- diamond cubic silicon [Fd-3m], vanadium interstitial, charge +1, spin 2, about D2d symmetry, nucleus: Si with 4 Si at 2.35 to 2.36 Å, 5.95 Å from the atom with the most spin, mean of 8 alike: DD-PBE0 on HSE06 geometries (remark: the ground state is unsure) Voronoi atomic spin population ρ 0.010 electrons